DFT-PBEsol gives the (101̄2) face of CrTc₂C₂ (P6₃/mmc, No. 194) (spin polarization neglected) a surface energy of 3.58 J m⁻².
DFT-r2SCAN gives the (100) face of CdV₄O₁₁ (C2/m, No. 12) a surface energy of 0.28 J m⁻².
DFT-r2SCAN predicts that the (103) face of TiO₂ (P4₂/nmc, No. 137) has a surface energy of 0.56 J m⁻². As measured, TiO2 (rutile, P42/mnm) has a mean surface energy of 2.2 J/m² (surface enthalpy).
DFT-r2SCAN gives the (021) face of Sc₂WB₆ (Pbam, No. 55) a surface energy of 2.81 J m⁻².
DFT-r2SCAN gives the (100) face of LuTiTaO₆ (P2₁/c, No. 14) a surface energy of 1.29 J m⁻².
DFT-r2SCAN gives the (001) face of TiNb₂Cu (P4/nmm, No. 129) a surface energy of 2.02 J m⁻².
DFT-PBEsol predicts that the (100) face of HfZnGa₂ (P4/mmm, No. 123) has a surface energy of 1.53 J m⁻².
r²SCAN+rVV10 gives the (0001) face of AgScP₂Se₆ (P3̄1c, No. 163) a surface energy of 0.14 J m⁻².
r²SCAN+rVV10 predicts that the (110) surface of CsInBiSb3 (Pnma) has a surface energy of 0.51 J m⁻².
DFT-r2SCAN gives the (102) face of TaReB (Pmma, No. 51) a surface energy of 3.67 J m⁻².
r²SCAN+rVV10 predicts that the (111) face of zinc-blende CoN has a surface energy of 1.66 J m⁻².
DFT-r2SCAN gives the (11-20) surface of GeSe (R3m) a surface energy of 0.28 J m⁻².
DFT-r2SCAN gives the (100) face of sulvanite Cu₃NbTe₄ (P4̄3m, No. 215) a surface energy of 0.41 J m⁻².
DFT-r2SCAN gives the (103) face of Rb₃CuO₂F₂ (Immm, No. 71) a surface energy of 0.30 J m⁻².
DFT-r2SCAN gives the (001) face of HfTa₂ReOsB₂ (Amm2, No. 38) a surface energy of 3.36 J m⁻².
r²SCAN+rVV10 gives the (101) face of Cs₂Rb₂Te₃S₃ (P1, No. 1) a surface energy of 0.27 J m⁻².
r²SCAN+rVV10 gives the (101̄4) face of Ba₂SbI (R3̄m, No. 166) a surface energy of 0.38 J m⁻².
DFT-r2SCAN gives the (110) face of ScHfN₂ (P4/nmm, No. 129) a surface energy of 1.59 J m⁻².
DFT-PBEsol gives the (113) face of ScCoGa₂Al₁₁ (P4mm, No. 99) (spin polarization neglected) a surface energy of 1.24 J m⁻².
DFT-r2SCAN predicts that the (101̄2) face of AcPtSb (P6₃/mmc, No. 194) has a surface energy of 0.81 J m⁻².
r²SCAN+rVV10 predicts that the (011̄2) face of ZnGe₂Se (R3m, No. 160) (remark: may be polar) has a surface energy of 0.93 J m⁻².
DFT-r2SCAN gives the (110) face of LiVO₃ (Pbcn, No. 60) a surface energy of 0.34 J m⁻².
r²SCAN+rVV10 predicts that the (110) surface of NbO2 (I41/a) has a surface energy of 1.28 J m⁻².
DFT-r2SCAN predicts that the (010) face of HfB (Cmcm, No. 63) has a surface energy of 1.92 J m⁻².
DFT-r2SCAN gives the (110) face of ordered Hf₁.₅Ti₀.₅Ni (Fd3̄m, No. 227) (spin polarization neglected) a surface energy of 2.14 J m⁻².
r²SCAN+rVV10 predicts that the (012) face of HBO (Pmmn, No. 59) has a surface energy of 0.16 J m⁻².
DFT-r2SCAN predicts that the (0001) face of Ti₄GeB₂N₂ (P6̄m2, No. 187) has a surface energy of 2.32 J m⁻².
r²SCAN+rVV10 gives the (301) face of Na₂Sn₂S₃ (I2₁3, No. 199) a surface energy of 0.49 J m⁻².
DFT-r2SCAN gives the (20-21) surface of wurtzite InN (P63mc) a surface energy of 1.73 J m⁻².
DFT-r2SCAN predicts that the (100) face of AgIr₃O₈ (Immm, No. 71) has a surface energy of 0.94 J m⁻².
DFT-r2SCAN predicts that the (107) face of PtAu₄ (I4/mmm, No. 139) has a surface energy of 1.08 J m⁻².
DFT-r2SCAN predicts that the (101̄1) face of Co₂AlSi₂ (P3m1, No. 156) (spin polarization neglected) has a surface energy of 1.85 J m⁻².